Simulation summary

crystal; space group; method; theoretical minimum direct band gap [eV]
CdZn2O3; Cm; HSE06@PBE; 1.745